First-principles data

a free-standing (001) film of 6 cation layers cut from polar orthorhombic (Pca21) HfO2 (polar axis c, 1×2 cell, with 2 × (OH⁻ added on the positive face and H⁺ added on the negative face), doped with 1 Be for Hf and 1 O vacancy per 52 Å² cell, dopants in the outermost cation layer at the polarization's negative face) was studied in one-shot HSE06 on r²SCAN+rVV10 orbitals and geometries (remark: the same calculation in r2SCAN+rVV10 missed its lab check; includes a lasting rearrangement of the host; includes a rearrangement of a face with the dopants in the middle), where its Be dopant segregation energy referenced to the mid-film position, negative for favorable segregation equals -1.271 eV per Be.
Within r²SCAN+rVV10, a free-standing (001) film of 6 cation layers cut from polar orthorhombic (Pca21) Hf0.5Zr0.5O2 (polar axis c, Hf and Zr in alternate planes, 1×2 cell, with 2 × (OH⁻ added on the positive face and H⁺ added on the negative face), doped with 1 Be for Hf and 1 O vacancy per 53 Å² cell, dopants in the outermost cation layer at the polarization's positive face) (remark: this method missed its lab check; includes a lasting rearrangement of the host; the doped film is only metastable with the dopants in the middle; includes a rearrangement of a face with the dopants in the middle) is found to have a Be dopant segregation energy referenced to the mid-film position, negative for favorable segregation of -1.343 eV per Be.